Simulation summary

GGA-PBEsol predicts that the rubidium tantalum telluride Rb3TaTe4 [I-43m] has an effective mass of electrons of 0.77 m0.
rev-vdW-DF2 predicts that In2SeS [Cm] has an effective mass of electrons of 0.25 m0.
rVV10 gives C8H22N2O20 [P-1] (under 1.5 GPa) (remark: doubtful: the cell's symmetry or starting geometry may have kept it from a lower structure) an effective mass of electrons of 8.44 m0.
mTASK gives the sodium lithium zinc telluride NaLiZnTe2 [P3m1] ((0001) biaxial strain, ε = -1.5%) an effective mass of electrons of 0.20 m0.
HSE predicts that K4Li2AlGaP4 [I222] has an effective mass of electrons of 0.67 m0.
HSEsol predicts that C18H12N2Se2 [C2] (remark: doubtful) has an effective mass of electrons of 3.24 m0.
AM05 gives the yttrium aluminum oxide Y3AlO6 [R3] an effective mass of electrons of 0.57 m0.
GGA-PBEsol gives the gold yttrium oxide AuYO2 [R-3m] (remark: doubtful) an effective mass of electrons of 0.38 m0.
LDA predicts that CaGaSbS [R3m] has an effective mass of electrons of 0.05 m0.
rev-vdW-DF2 predicts that SnO [Cmce] has an effective mass of electrons of 0.30 m0.
LDA predicts that Ag3AsO3 [R3c] ((0001) biaxial strain, ε = +0.75%) has an effective mass of electrons of 1.18 m0.
r2SCAN+rVV10 gives B2PAs [I-42d] (-0.8% uniaxial strain along [001]) an effective mass of electrons of 0.29 m0.
GGA-PBEsol predicts that BaCdAsF [P4/nmm] (-1.5% uniaxial deformation along [001]) has an effective mass of electrons of 0.24 m0.
GGA-PBEsol gives the magnesium zinc sulfide Mg2Zn3S5 [Imm2] (+1% uniaxial deformation along [010]) an effective mass of electrons of 0.20 m0.
GGA-PBEsol predicts that the cesium mercury tin sulfide Cs2HgSnS4 [C2] has an effective mass of electrons of 0.37 m0.
HSE06+D3(BJ) predicts that C8H10N2 [P2_1/c] (under 8 GPa) (remark: doubtful) has an effective mass of electrons of 1.17 m0.